Ag<sub>2</sub>SrBaSb<sub>2</sub> (P-3m1, No. 164), arsenic dopant on an antimony site (As<sub>Sb</sub>), 1 in 8
functional: r²SCAN
cell parameter a: 4.792 Å
unit-cell edge length c: 8.951 Å
mean distance between the dopant and its 3 nearest neighbours: 2.677 Å
relative change in volume per atom: -1.566 %

Al<sub>4</sub>GaB<sub>3</sub>P<sub>8</sub> (Cm, No. 8)
functional: r²SCAN
cell parameter a: 12.69 Å
cell length b: 7.260 Å
unit-cell edge length c: 6.254 Å
angle β between the conventional lattice vectors a and c: 109.1 deg

niobium oxide arsenate (P4/n, No. 85), germanium dopant on a niobium site (Ge<sub>Nb</sub>), 1 in 8
functional: r²SCAN
cell parameter a: 6.523 Å
unit-cell edge length c: 4.047 Å
mean distance between the dopant and its 5 nearest neighbours: 1.892 Å
relative change in volume per atom: -2.267 %

Zn<sub>12</sub>CuAg<sub>3</sub> (P4/mmm, No. 123), cadmium dopant on a zinc site (Cd<sub>Zn</sub>) (site 2 of 5), 4.17% Cd
functional: r²SCAN
cell parameter a: 3.893 Å
unit-cell edge length c: 15.41 Å
mean distance between the dopant and its 12 nearest neighbours: 2.816 Å
relative change in volume per atom: 1.515 %